First-principles data

Q: What does DFT-r2SCAN give for TaVMn$_{4}$Ga$_{2}$ [I4/mmm] (remark: doubtful: the cell and its end members may not have kept one structure)?
A: The energy of mixing ΔE$_{mix}$ (reference states: TaMn$_{2}$Ga and VMn$_{2}$Ga, both in space group P4/mmm) is 6.167 meV/atom.